First-principles data

According to rev-vdW-DF2, Ba3Ti2S6 (space group I4/mmm, No. 139) ((001) biaxial strain, ε = +0.5%) has a D(E) averaged from about 0.4 eV below to about 0.4 eV above E_F of 0.638 states/eV per atom, a spin polarization near E_F of 13.08 % and a highest spin magnetic moment among all atomic sites of 0.165 Bohr magnetons.
At the PBEsol level, TaNbC (space group Cm, No. 8) shows a D(E) averaged from about 0.4 eV below to about 0.4 eV above E_F of 0.435 states/eV per atom, a Voigt–Reuss–Hill shear modulus of 140.8 GPa, an E_VRH of 360.1 GPa, a frequency of the highest optical mode at Γ in the computed cell of 685.4 cm-1, a ΔH_mix relative to Nb2C (P-31m) and Ta2C (P-31m) of -2.685 meV per atom and a VRH Poisson's ratio of 0.278.
At the PBEsol level, Pt4AlGa3Ge4 (space group P-43m) shows a D(E) averaged from about 0.4 eV below to about 0.4 eV above E_F of 0.312 states/eV per atom and a ΔH_mix relative to PtAlGe (F-43m) and PtGaGe (F-43m) of 0.179 meV per atom.
According to PBEsol+SOC, MnVSe4 (space group P2/m, No. 10) has a D(E) averaged from about 0.4 eV below to about 0.4 eV above E_F of 0.569 states/eV per atom, a highest spin magnetic moment among all atomic sites of 3.046 Bohr magnetons and a maximum magnitude of the site-projected orbital moment of 0.036 Bohr magnetons.
At the LDA level, Nb5VC6 (space group P-3m1, No. 164) shows a D(E) averaged from about 0.4 eV below to about 0.4 eV above E_F of 0.413 states/eV per atom.
According to r2SCAN, HfPdCuIn (space group Imm2, No. 44) has a D(E) averaged from about 0.4 eV below to about 0.4 eV above E_F of 0.377 states/eV per atom.
At the PBEsol level, Mg2Zr3In3 (space group C222, No. 21) shows a D(E) averaged from about 0.4 eV below to about 0.4 eV above E_F of 0.917 states/eV per atom and a frequency of the highest optical mode at Γ in the computed cell of 278.8 cm-1.
According to rev-vdW-DF2, Mg2Ag2PdSn (space group Cm, No. 8) has a D(E) averaged from about 0.4 eV below to about 0.4 eV above E_F of 0.247 states/eV per atom.
At the LDA level, ordered Sn0.5Ge0.5Te (space group Pm, No. 6) shows a D(E) averaged from about 0.4 eV below to about 0.4 eV above E_F of 0.155 states/eV per atom.
At the PBEsol+D3(BJ) level, N2Te3O2 (space group C2/c, No. 15) (remark: doubtful) shows a D(E) averaged from about 0.4 eV below to about 0.4 eV above E_F of 0.208 states/eV per atom.
At the r2SCAN level, AlAu (space group P-6m2, No. 187) (superlattice with a 3 + 3 repeat) shows a D(E) averaged from about 0.4 eV below to about 0.4 eV above E_F of 0.310 states/eV per atom, a Drude ħω_p (rms average over x, y and z) of 7.329 eV, an intraband plasma frequency ω_p (E ∥ ab) of 7.613 eV, an unscreened plasma frequency along c of 6.724 eV, an orientation-averaged ρλ product of 10.11 10⁻¹⁶ Ω m² and an in-plane ρ_0 × λ (⊥ c) of 9.143 10⁻¹⁶ Ω m².
According to r²SCAN+D3(BJ), 1T-TaTe2 (space group P-3m1, No. 164) has a D(E) averaged from about 0.4 eV below to about 0.4 eV above E_F of 0.531 states/eV per atom and a frequency of the highest optical mode at Γ in the computed cell of 220.1 cm-1.
According to r2SCAN, Ir6Zn3Zr2Al (space group Immm, No. 71) has a D(E) averaged from about 0.4 eV below to about 0.4 eV above E_F of 0.214 states/eV per atom, a frequency of the highest optical mode at Γ in the computed cell of 351.5 cm-1 and a ΔH_mix relative to Ir2ZnAl (Fm-3m) and Ir2ZnZr (Fm-3m) of -8.581 meV per atom.
At the r2SCAN level, IrRuNi2Si2 (space group P4mm) (remark: doubtful: the cells may be in different spin or electronic states, so their differences needn't come from the stated change) shows a D(E) averaged from about 0.4 eV below to about 0.4 eV above E_F of 0.653 states/eV per atom and a frequency of the highest optical mode at Γ in the computed cell of 436.3 cm-1.
According to SOGGA, MnFeAl4 (space group P4/mmm, No. 123) has a D(E) averaged from about 0.4 eV below to about 0.4 eV above E_F of 0.524 states/eV per atom, a spin polarization near E_F of -44.45 % and a highest spin magnetic moment among all atomic sites of 1.089 Bohr magnetons.
At the LDA level, Ta4WRu (space group P4/mmm) shows a D(E) averaged from about 0.4 eV below to about 0.4 eV above E_F of 0.589 states/eV per atom.
At the PBEsol level, hcp Re (space group P63/mmc, No. 194) shows a D(E) averaged from about 0.4 eV below to about 0.4 eV above E_F of 0.849 states/eV per atom, a Voigt–Reuss–Hill shear modulus of 183.9 GPa, an E_VRH of 478.6 GPa, an elastic constant C11 of 654.0 GPa, an elastic constant C12 of 309.3 GPa and an elastic constant C13 of 243.0 GPa. When it is measured, the shear modulus is 181 GPa (hcp), the Young's modulus is 460 GPa (hcp, 293 K, in tension), the C11 is 612.6 GPa (single crystal, 298 K), the C12 is 270 GPa (single crystal, 298 K, adiabatic) and the C13 is 206 GPa (single crystal, 298 K, adiabatic).
At the HSEsol level, spinel MgTi2O4 shows a D(E) averaged from about 0.4 eV below to about 0.4 eV above E_F of 0.332 states/eV per atom.
According to r2SCAN, Ti4TaWAl6 (space group C2/m) has a D(E) averaged from about 0.4 eV below to about 0.4 eV above E_F of 0.623 states/eV per atom, a frequency of the highest optical mode at Γ in the computed cell of 345.1 cm-1 and a ΔH_mix relative to Ti2TaAl3 (Cmmm) and Ti2WAl3 (Cmmm) of 7.186 meV per atom.
According to PBEsol, ordered InSb0.5As0.5 (space group P4/mmm, No. 123) has a D(E) averaged from about 0.4 eV below to about 0.4 eV above E_F of 0.548 states/eV per atom, a frequency of the highest optical mode at Γ in the computed cell of 160.6 cm-1 and a ΔH_mix relative to InAs (Fm-3m) and InSb (Fm-3m) of 44.22 meV per atom.
At the LDA (VWN) level, NbPt3S8 (space group P-3m1, No. 164) shows a D(E) averaged from about 0.4 eV below to about 0.4 eV above E_F of 0.328 states/eV per atom.
At the HSE06 level, HfTi5N6 (space group P4/mmm) shows a D(E) averaged from about 0.4 eV below to about 0.4 eV above E_F of 0.294 states/eV per atom.
According to r²SCAN+SOC, AuIn4 (space group Ccce, No. 68) has a D(E) averaged from about 0.4 eV below to about 0.4 eV above E_F of 0.376 states/eV per atom.
At the HSEsol+SOC level, IrPb (space group Cmcm, No. 63) shows a D(E) averaged from about 0.4 eV below to about 0.4 eV above E_F of 0.423 states/eV per atom.
At the WC level, ZnV2O4 (space group Fd-3m, No. 227) (remark: not the ground state) shows a D(E) averaged from about 0.4 eV below to about 0.4 eV above E_F of 0.643 states/eV per atom, a spin polarization near E_F of 78.23 % and a highest spin magnetic moment among all atomic sites of 1.445 Bohr magnetons. Measurements on ZnV2O4 (Fd-3m) find an ordered moment of 0.8 μB (for V).
At the optPBE-vdW level, ordered Hf0.5Zr0.5SnSe2Te2 (space group C2/m, No. 12) shows a D(E) averaged from about 0.4 eV below to about 0.4 eV above E_F of 0.213 states/eV per atom.
At the MS1 level, LaW2Ge2C (space group P4/mmm) shows a D(E) averaged from about 0.4 eV below to about 0.4 eV above E_F of 0.440 states/eV per atom.
According to vdW-DF3-opt1, Ba2Au4ZnGaIn2 (space group C222) has a D(E) averaged from about 0.4 eV below to about 0.4 eV above E_F of 0.548 states/eV per atom.
At the AM05+U level, Ba3FeBi2O9 (space group P-3m1, No. 164) (at 3 GPa) shows a D(E) averaged from about 0.4 eV below to about 0.4 eV above E_F of 0.080 states/eV per atom, a spin polarization near E_F of -39.74 % and a highest spin magnetic moment among all atomic sites of 4.148 Bohr magnetons.
According to PBEsol, Zr2CuAs3 (space group P-4m2, No. 115) has a D(E) averaged from about 0.4 eV below to about 0.4 eV above E_F of 0.450 states/eV per atom and a frequency of the highest optical mode at Γ in the computed cell of 258.5 cm-1.
According to r²SCAN+SOC, Ga6P3NSb2 (space group Cm) has a D(E) averaged from about 0.4 eV below to about 0.4 eV above E_F of 0.066 states/eV per atom.
At the PBEsol level, Mg2Hg4S3Se3 (space group P2/m) shows a D(E) averaged from about 0.4 eV below to about 0.4 eV above E_F of 0.257 states/eV per atom.